Compound & System & Method & Remark & Result \\
\hline
hydroxylated m-HfO$_2$($\bar{1}$11) with terminal and bridging OH coverages of 2.3 and 2.3 nm⁻² & surface O atom (bonded to Hf, and to Hf of the adsorbate; 0.1 Å above the adsorbate-free surface's top heavy atom) beside the adsorbed product of the step (O)2HfCl2* + H2O → (O)2HfCl(OH)* + HCl (earlier: HfCl4 binds at O-H and loses Cl as HCl, then the grafted group loses Cl as HCl to another O-H), coverage = 0.76/nm2 & r2SCAN ΔSCF on r2SCAN+rVV10 geometries & its lab check passed, but had no case like this; the product may have lower forms & O 1s binding energy (referenced to the vacuum level of the adsorbate-free surface, calibrated to one measured line) 535.09 eV; XPS chemical shift of O 1s from the substrate component -0.11 eV; ΔBE_initial(O 1s) vs. substrate peak -0.30 eV; final-state contribution to the O 1s core-level shift relative to the substrate peak 0.19 eV \\
a shorted capacitor of wurtzite Al0.67Sc0.33N (0001) between Al(111) electrodes & 8 cation planes thick, ordered alloy with zigzag chains of the rarer cation, fcc Al strained to fit the film, abrupt single-domain model, with 1 N added for each outermost cation at its top interface, at the top electrode & TASK on r2SCAN+rVV10 geometries & the same calculation in r2SCAN+rVV10 missed its lab check; an electrode reconstructed; a band edge is near the Fermi level in r2SCAN+rVV10, so carriers may spill into the film; includes any change in the interface's bonding & n-type Schottky barrier for P away from the electrode relative to P toward it 1.70 eV \\
gaseous Fe(CO)(NO) & name: carbonyl(nitrosyl)iron & ωB97M-V without VV10//ωB97X-D3(BJ) & not checked against measurements; spin-contaminated & mean static electronic polarisability 10.3 Å³ \\
polar o-Hf$_{0.25}$Zr$_{0.75}$O$_2$ with 3.12% of the cations replaced by Sr and 1.56% of the O sites left vacant as compensation & at zero stress, single quasirandom Zr$_{24}$Hf$_7$SrO$_{63}$ supercell without domain walls, tensor axes: 1 long axis, 3 along P (P = 0 in fluorite) & DFT-HSE06 & not checked against measurements & C$_{11}$ 341 GPa; C$_{22}$ 383 GPa; C$_{33}$ 382 GPa; C$_{23}$ 125 GPa; C$_{13}$ 100 GPa; C$_{12}$ 131 GPa \\
gas-phase dissociative electron attachment e⁻ + In(C5Me5)Me → In(C5Me5)⁻ + CH3 & - & ωB97M-V//ωB97X-D3(BJ) & not checked against measurements & thermochemical threshold at 0 K 0.61 eV \\
gas-phase reaction WO2(NEtMe)2 → WO2(NEtMe) + NEtMe & - & ωB97M-V//PBE0-D3(BJ) & not checked against measurements & BDE at 298 K 358.0 kJ/mol; Δ$_r$G (298 K, 1 bar) 298 kJ/mol; Δ$_r$G (500 K, 1 bar) 256 kJ/mol; Δ$_r$G (700 K, 1 bar) 214 kJ/mol \\
chlorine-covered germanium (110) surface & reaction SiH4(g) + Cl* → H* + SiH3Cl(g) (exchange with a surface group; the two bonds swap partners) at a surface Ge atom, slab model with a 1.36 nm² lateral cell & RPBE//r2SCAN+rVV10 & not checked against measurements; includes the strain of a crowded layer & adsorption energy before reaction (negative if bound) 0.05 eV; E(separated products) − E(separated reactants) -0.94 eV; reaction energy from separated reactants to adsorbed products, before desorption -0.83 eV; product desorption energy -0.11 eV \\
layer of (100)-oriented o-HfO$_2$ with an amorphous SiO$_2$ underlayer & Si atom (bonded to 4 O at 1.59 to 1.64 Å; bonded to the added O; 0.5 Å into the amorphous SiO2 from the interface) at interstitial O (charge -2; 0.6 Å into the amorphous SiO2 from the interface) in a stack & HSE06 ΔSCF & atoms' shifts narrowly missed their lab check; one small model of the interface; the frozen core made Si's shifts 12% too large in test molecules & change in the same atom's Si 2p binding energy on introducing the defect -1.69 eV \\
gas-phase reaction In(NMe2)(OH)2 → In(OH)2 + NMe2 & - & ωB97M-V//PBE0-D3(BJ) & not checked against measurements & BDE at 298 K 222.8 kJ/mol; Δ$_r$G (298 K, 1 bar) 171 kJ/mol; Δ$_r$G (500 K, 1 bar) 134 kJ/mol; Δ$_r$G (700 K, 1 bar) 98 kJ/mol \\
one tantalum atom incorporated on the cobalt sublattice of CoAl at 4.1 Å below the Al/Co-terminated (110) face & - & r2SCAN+rVV10 on rescaled rev-vdW-DF2 geometries & the same calculation in rev-vdW-DF2 missed its lab check on pure metals; the slab may have a lower magnetic state; run without spin, though it may be magnetic & Ta-on-Co substitutional formation energy E$_{form}$ with chemical potentials from the elemental solids (Co ferromagnetic) 3.13 eV \\
low-density a-InGaZnO$_4$ (ρ = 5.24 g/cm³) & Zn atom (bonded to 5 O; to 4 O without the defect; 2.46 Å from the defect) at interstitial H (charge -1; as a hydroxyl; nearest metals Ga at 2.4 Å, Zn at 2.5 Å, Zn at 2.5 Å, In at 2.6 Å and In at 3.1 Å) & DFT-r2SCAN & such values missed their lab check; a learned potential made the glass; metals trap two of the electrons, and in HSE06 such forms are almost never as stable as charge +1; includes a lasting rearrangement of the glass & nuclear quadrupole coupling constant C_Q of ⁶⁷Zn 33.6 MHz; asymmetry η$_Q$ of the quadrupole coupling tensor 0.18 \\
amorphous Si$_2$N$_2$O (1.7 NH$_2$/nm², 3.4 OH/nm², 3.4 NH/nm²) & reaction N-H* + Hf(NMe2)4 → N-Hf(NMe2)3* + HNMe2 (Hf(NMe2)4 = tetrakis(dimethylamido)hafnium), 1.18 nm² of surface per supercell & optB88-vdW//r2SCAN+rVV10 & not checked against measurements; its edge-sharing tetrahedra may be unusually reactive; one patch of a glass that a learned potential made; the slab has a lower form & ΔE$_{rxn}$ (separated reactants → adsorbed products) -1.83 eV; E(separated products) − E(separated reactants) -1.34 eV; by-product desorption energy 0.49 eV \\